At the PET-OMAD-S (machine-learned potential) level, Ge4 Li4 Lu1 Pt4 Y3 (#215) shows an E_form of -0.85 eV/atom. According to LDA, Hg1 Mg1 Te4 Zn2 (#82) has an E_form of -0.44 eV/atom. At the PBEsol level, Cu2TeSe3 (Cc) shows an E_form of -0.03 eV/atom. At the r2SCAN+SOC level, Ag5 In2 Sn1 (#47) shows an E_form of 0.02 eV/atom. According to PBEsol, NaAg4Cl5 (I4/mmm) has an E_form of -0.70 eV/atom. At the PET-OMAD-S (machine-learned potential) level, Sr3Mg2Au3Sn (Amm2) shows an E_form of -0.63 eV/atom. According to MS-PBEl, Mo2 Re1 S5 Te1 (#8) (remark: doubtful: it includes the strain energy of another functional's geometry) has an E_form of -0.49 eV/atom. At the MACE-MPA-0 (machine-learned potential) level, Ag3 Au2 (#12) shows an E_form of -0.05 eV/atom. At the PBEsol level, pseudobrookite Sc2TiO5 shows an E_form of -3.48 eV/atom. At the LDA level, Ge1 Hf1 N2 O1 (#9) (remark: doubtful: it includes the strain energy of another functional's geometry) shows an E_form of -1.59 eV/atom. At the HSE06 level, Cr5 V3 (#123) (remark: doubtful: it includes the strain energy of another functional's geometry) shows an E_form of 0.53 eV/atom. At the PBEsol level, Ca1 Co1 Mo1 O6 Sr1 (#82) shows an E_form of -2.32 eV/atom. According to MACE-MPA-0+D3(BJ) (machine-learned potential), orthorhombic YAlO3 has an E_form of -3.58 eV/atom. In experiments on YAlO3 (Pnma), the formation enthalpy is -1813.4 kJ/mol (perovskite, 298 K). At the r²SCAN level, La1 Pd2 Zr1 (#123) shows an E_form of -0.70 eV/atom. At the r2SCAN+rVV10 level, S4 Sb6 Se2 Te3 (#8) (remark: doubtful: it includes the strain energy of another functional's geometry) shows an E_form of -0.24 eV/atom. According to PBEsol, Hg1 Se2 Te2 Zn3 (#8) has an E_form of -0.42 eV/atom. According to mBEEF, a 2D sheet of Hf3 S4 Se6 Ti2 (#8) (1 layer) (remark: doubtful: it includes the strain energy of another functional's geometry) has an E_form of -1.40 eV/atom. At the MACE-MPA-0 (machine-learned potential) level, Cs2SeTeS (Cc) shows an E_form of -0.80 eV/atom. According to BEEF-vdW, Ba1 F8 Mo2 (#71) (remark: not the ground state; doubtful: it includes the strain energy of another functional's geometry) has an E_form of -2.78 eV/atom. At the PET-OMat-S (machine-learned potential) level, Ag1 Cl6 Li2 Mn1 (#1) shows an E_form of -1.37 eV/atom. According to HSE06, Ag8 La1 Zn4 (#139) has an E_form of -0.17 eV/atom. At the r2SCAN+rVV10 level, Bi4Se3O4 (Amm2) (remark: doubtful: it includes the strain energy of another functional's geometry) shows an E_form of -1.00 eV/atom. According to PBEsol, Al3 Ga1 In2 P6 (#8) has an E_form of -0.22 eV/atom. At the r²SCAN level, Co1 Ru5 Sc6 (#71) shows an E_form of -0.53 eV/atom.